| Crystal | Case | Method | Remark | Result |
|---|---|---|---|---|
| isolated Ni⁰–Pd⁰ atom pair | lowest-energy electronic solution found, vs. two non-interacting atoms | scalar-relativistic MP2 | not checked against measurements | interatomic potential at 1.3 Å 28.10 eV; interatomic potential at 1.4 Å 16.81 eV; interatomic potential at 1.5 Å 10.09 eV; interatomic potential at 1.6 Å 6.734 eV; interatomic potential at 1.8 Å 2.004 eV; interatomic potential at 2 Å -0.582 eV |
| isolated C⁰–Cl⁰ atom pair | head-on impact, CM-frame energies, lowest electronic state obtained | scalar-relativistic Hartree-Fock | not checked against measurements | internuclear separation at closest approach for E = 1 eV 1.300 Å; internuclear separation at closest approach for E = 3 eV 1.237 Å; internuclear separation at closest approach for E = 10 eV 1.111 Å; internuclear separation at closest approach for E = 30 eV 0.949 Å; internuclear separation at closest approach for E = 100 eV 0.732 Å; internuclear separation at closest approach for E = 300 eV 0.4972 Å |
| amorphous Ga-Zn oxide (Ga:Zn = 1:5) | O atom (neighbours Ga at 1.85 Å (which has 4 O), Ga at 1.89 Å (4 O), Ga at 1.97 Å (3 O); 3.5 Å from the defect) at an O vacancy holding one H (charge 0; as H on metal; the missing O was bonded to 1 Ga and 3 Zn; nearest metals Ga at 1.6 Å, Zn at 2.0 Å, Zn at 2.1 Å, Zn at 2.8 Å and Ga at 3.2 Å) | DFT (r2SCAN) | a learned potential made the glass; this form is never the stable one in HSE06 | s-channel spin population in the atom's projector augmented-wave sphere 0.006 electrons; l = 1 projected spin population in the atom's PAW augmentation sphere 0.034 electrons |
| the gas-phase reaction SiH3OCH(CH3)2 → CH3CHCH2 + SiH3OH | - | r²SCAN-D4//PBE0-D3(BJ) | the same calculation in ωB97M-V missed its lab check on main-group barriers | ΔH‡ at 298 K for one step 225.5 kJ/mol |
| amorphous In-Ga-Zn-O (In:Ga:Zn = 1:1:2) | O atom (bonded to 1 Ga and 3 Zn; 3.68 Å from the defect) at an O vacancy holding two H (charge 0; as two H on metals; the missing O was bonded to 1 In, 1 Ga and 2 Zn; nearest metals In at 1.9 Å, Zn at 2.4 Å, Zn at 2.4 Å, Ga at 2.7 Å and Zn at 3.4 Å) | HSE06 on r²SCAN geometries | such values missed their lab check; a learned potential made the glass; includes a lasting rearrangement of the glass | ¹⁷O quadrupolar coupling constant C_Q -2.37 MHz |
| silicon nitride wet-etch step in which H2O cleaves the Si-N bond of the model cluster Si(OH)3-NHSiH3 in aqueous solution | pure water, 3 explicit water molecules added, via the associative pathway | B3LYP-D4/C-PCM | this method missed its lab check; ωB97M-V's Si-N barriers are far below those from measured etch rates | rise in G at 25 °C evaluated between the same two points as the ωB97M-V barrier 90.9 kJ/mol |
| amorphous Ga2O3 | O atom (bonded to 3 Ga; 3.45 Å from the defect) at interstitial H (charge -1; as a hydroxyl; nearest metals Ga at 2.5 Å, Ga at 2.6 Å, Ga at 2.6 Å, Ga at 2.7 Å and Ga at 3.0 Å) | DFT (r2SCAN) | such values missed their lab check; a learned potential made the glass; metals trap two of the electrons, and in HSE06 such forms are almost never as stable as charge +1 | ¹⁷O quadrupolar coupling constant C_Q 6.10 MHz; η_Q 0.21 |
| AlN(0001), with three F for every four top Al atoms | Cl atom (bonded to Al of the surface; accepting an H bond from F) of reacted HCl (split into Cl (on Al) and H (on F)), coverage 1.00 per nm² | r²SCAN ΔSCF on r²SCAN+rVV10 geometries | its lab check passed, but had no case like this; the slab has an unscreened polarization field; the slab's own field lowers the top's lines by roughly 0.55 eV against the substrate's; other products may be lower | Cl 2p3/2 binding energy (referenced to the vacuum level of the adsorbate-free surface, calibrated to one measured line) 205.67 eV |
| LaAlO3 glass | reaction La-O + NH3 → La-NH2 + H-O of one molecule with one La-O bond, for one 2.28 Å La–O bond chosen for its low-energy transition state, attacked La coordinated by 6 O, leaving O by 3 La, La–O–La angles 103° and 114° to that bond | r²SCAN on r²SCAN+rVV10 geometries | not checked against measurements; a learned potential made the glass; other bonds change too; the search is unsure in glasses with a metal | energy of the pre-reaction complex relative to the gas-phase molecule and the bare glass -0.61 eV |
| clean W(110) | reaction pyrrole → C4H4N* + H* (by C-H scission), A = 1.13 nm² per cell | r²SCAN+rVV10 | - | C–H separation at the saddle point for the bond that breaks 1.55 Å; lower bound for the imaginary normal-mode frequency of the first-order saddle point 1206 1/cm; ZPE correction to E_TS (reference: separated reactants) -0.22 eV |
| CCHCHC(a) → 2 CHC(a) over Ru(10-11) | - | optB88-vdW//rev-vdW-DF2 | the same calculation in rev-vdW-DF2 missed its lab check | activation energy from the adsorbed reactant 1.50 eV |
| α-quartz silica | N_O-P_Si pair, charge 0, C1 symmetry, local vibrational mode: the highest of 3, shared by the defect's P and N | DFT (r2SCAN) | its lab check passed, but had no case like this | harmonic wavenumber 1404 1/cm; harmonic vibrational frequency with the defect's ¹⁴N replaced by ¹⁵N 1369 1/cm; harmonic frequency with one ²⁸Si atom 1.65 Å from the defect's N replaced by ³⁰Si 1403 1/cm |